| Formula | Case | Theory | Result |
|---|---|---|---|
| aqueous [Mo(OH)(H2O)5]²⁺ | octahedral, quartet | B3LYP-D4/C-PCM with no outer waters | O-H bond distance (most positive H) 0.973 Å; zero-point vibrational energy 357.2 kJ mol⁻¹; Mo coordination number 6 |
| neutral complex [Co(CH$_2$N$_5$)$_2$(H$_2$O)$_4$] in water | octahedral, quartet, ligand bound by 2 ring N; ligand, in any protonation state: 5-aminotetrazolate | B3LYP-D4/C-PCM with no outer waters | O-H bond distance (most positive H) 0.970 Å; zero-point vibrational energy 542.4 kJ mol⁻¹; Co coordination number 6 |
| aqueous [GeCl(OH)4]⁻ | trigonal bipyramidal, singlet | B3LYP-D4/C-PCM with no outer waters | O-H bond distance (most positive H) 0.972 Å; zero-point vibrational energy 145.3 kJ mol⁻¹; Ge coordination number 5 |
| aqueous [Fe(C3H2O4)(H2O)4]⁺ | octahedral, sextet, ligand bound by 2 carboxyl O; ligand, in any protonation state: malonate | B3LYP-D4/C-PCM with no outer waters | O-H bond distance (most positive H) 0.973 Å; zero-point vibrational energy 401.5 kJ mol⁻¹; Fe coordination number 6 |
| monocation [Zn(C$_6$H$_4$NO$_2$)(H$_2$O)$_4$]⁺ in water solution | octahedral, singlet, ligand bound by 1 carboxyl O and 1 ring N; ligand, in any protonation state: picolinate | B3LYP-D4/C-PCM with no outer waters | O-H bond distance (most positive H) 0.971 Å; zero-point vibrational energy 499.2 kJ mol⁻¹; Zn coordination number 6 |
| [Fe(C$_6$H$_4$O$_2$)$_2$(H$_2$O)$_2$]⁻ in aqueous solution | distorted octahedral, sextet, ligand bound by 4 phenolic O; ligand, in any protonation state: catecholate | B3LYP-D4/C-PCM with no outer waters | O-H bond distance (most positive H) 0.971 Å; zero-point vibrational energy 580.4 kJ mol⁻¹; Fe coordination number 6 |
| aqueous [WO(H2PO4)2(OH)2(H2O)] | distorted octahedral, singlet, ligand bound by 2 phosphoryl O, protonated at phosphoryl O ×4; ligand, in any protonation state: phosphate | B3LYP-D4/C-PCM with no outer waters | O-H bond distance (most positive H) 0.973 Å; zero-point vibrational energy 349.6 kJ mol⁻¹; W coordination number 6 |
| aqueous [In(C$_2$H$_4$NO$_2$)(H$_2$O)$_4$]²⁺ ion | octahedral, singlet, ligand bound by 1 O on N and 1 carbonyl O, protonated at amide N; ligand, in any protonation state: acetohydroxamate | B3LYP-D4/C-PCM with no outer waters | O-H bond distance (most positive H) 0.974 Å; zero-point vibrational energy 438.0 kJ mol⁻¹; In coordination number 6 |